gas-phase dissociative electron attachment e⁻ + SiF3(OiPr) → SiF2(OiPr) + F⁻ / CCSD(T)//ωB97X-D3(BJ) (remark: not checked against measurements) / thermodynamic threshold energy at 0 K: 3.76 eV
the gas-phase dissociative ionization e⁻ + InHI → InH⁺ + I + 2 e⁻ / ωB97M-V//ωB97X-D3(BJ) (remark: not checked against measurements) / thermodynamic threshold energy at 0 K: 9.56 eV
the gas-phase dissociative electron attachment e⁻ + SeHI → SeH⁻ + I / ωB97M-V//ωB97X-D3(BJ) (remark: not checked against measurements) / thermodynamic threshold energy at 0 K: -0.48 eV
the gas-phase dissociative electron attachment e⁻ + WHF2 → WF2⁻ + H / ωB97M-V//ωB97X-D3(BJ) (remark: not checked against measurements; a ground state's spin is unsure) / thermodynamic threshold energy at 0 K: 1.46 eV
NbCl4(AsH3)⁻ + Cl dissociation channel of electron attachment to an isolated NbCl5(AsH3) molecule / ωB97M-V//ωB97X-D3(BJ) (remark: not checked against measurements; far from the other functionals) / thermodynamic threshold energy at 0 K: 0.09 eV
H⁻ + Mo(O)H⁺ ion-pair channel of gas-phase Mo(O)H2 under electron impact / PBE0-D3(BJ)//ωB97X-D3(BJ) (remark: not checked against measurements) / thermodynamic threshold energy at 0 K: 10.22 eV
gas-phase dissociative ionization e⁻ + IrCp(NH3) → Ir(NH3) + Cp⁺ + 2 e⁻ / B2GP-PLYP-D3(BJ)//ωB97X-D3(BJ) (remark: not checked against measurements; spin-contaminated) / thermodynamic threshold energy at 0 K: 11.92 eV
gas-phase dissociative ionization e⁻ + GaMe(OMe)2 → Ga(OMe)2⁺ + CH3 + 2 e⁻ / r2SCAN-D4//ωB97X-D3(BJ) (remark: not checked against measurements) / thermodynamic threshold energy at 0 K: 10.47 eV
gas-phase ion-pair formation e⁻ + MoCpH → MoCp⁺ + H⁻ + e⁻ / r2SCAN-D4//ωB97X-D3(BJ) (remark: not checked against measurements; a ground state's spin is unsure) / thermodynamic threshold energy at 0 K: 8.23 eV
gas-phase ion-pair formation e⁻ + SnMeI3 → SnMeI2⁺ + I⁻ + e⁻ / PBE0-D3(BJ)//ωB97X-D3(BJ) (remark: not checked against measurements) / thermodynamic threshold energy at 0 K: 6.83 eV
the gas-phase dissociative electron attachment e⁻ + SiCl(NH3) → Si(NH3)⁻ (as loosely held pieces) + Cl / ωB97M-V//ωB97X-D3(BJ) (remark: not checked against measurements) / thermodynamic threshold energy at 0 K: 3.83 eV
electron-impact dissociative attachment of SeO(OH) gas forming Se(OH) and O⁻ / CCSD(T)//ωB97X-D3(BJ) (remark: not checked against measurements) / thermodynamic threshold energy at 0 K: 2.71 eV